Simulation summary

According to DFT-PBE, a (101)-oriented surface of tetragonal NiIn2 (space group I4/mcm) (8.4 Å film) has a surface energy of 0.66 J/m2.

At the DFT-HSE06 level, a (11-20)-oriented surface of trigonal In2AlSbAs2 (space group P3m1) (4.4 Å film) shows a calculated band gap of 2.17 eV.

At the DFT-PBE level, a (110)-oriented surface of tetragonal AlCu (space group P4/mmm) (7.9 Å film) shows a calculated band gap of 0.00 eV. In the lab, bulk AlCu (C2/m) shows a band gap of 0 eV (metallic, no gap).

According to LAK, Te substituting for Se (3-fold site) in GaNb4Se8 (space group F-43m) (12.5% Te) (remark: doubtful) has a density of states within about 0.4 eV of the Fermi level of 0.401 states/eV per atom.

According to DFT (LDA), rhombohedral Pb5S3Te2 (space group R-3m) (remark: doubtful) has a hole mass (harmonic mean over directions) of 0.095 m_e.

According to DFT (LDA), a (100)-oriented surface of tetragonal TiBrCl (space group P4/nmm) (11.0 Å film) has an ionization energy of 4.13 eV.

At the DFT-PBEsol level, a (010)-oriented surface of orthorhombic CsRbCu2O4 (space group Amm2) (12.7 Å film) shows a mean distance to the nearest neighbour of 2.065 Å, a distance between the film's outermost nuclei of 10.42 Å and a shortest distance between two atoms of 1.821 Å.

According to DFT-r2SCAN, As-site Se (site 3 of 4) in orthorhombic GaAl5As6 (space group Pmm2) (1 in 24) has a lattice constant a of 4.024 Å, a lattice constant b of 12.03 Å, a lattice constant c of 5.672 Å, a mean distance from the doped site to its 4 nearest neighbours of 2.562 Å and a change in volume per atom of 0.100 %.

According to DFT-PBE, monoclinic Ag2Ni3Sn2 (space group C2/m) has an energy of formation of 0.05 eV/atom.

According to DFT-r2SCAN, the (010) surface of LaLuY2O6 (space group Cm) (3.6 Å film) has an electron affinity of 1.60 eV.

According to DFT-PBEsol, a (110)-oriented surface of monoclinic Ni2Al5 (space group C2/m) (10.6 Å film) has a density of states within about 0.2 eV of the Fermi level of 0.448 states/eV per atom.

According to DFT-PBEsol, neutral antisite Ge on the Si sublattice in hexagonal Ge3Si3N8 (space group P-6) (28-atom cell) has a mean outward shift of the defect site's first shell of neighbours of 0.082 Å and a largest shift of a host atom of 0.094 Å.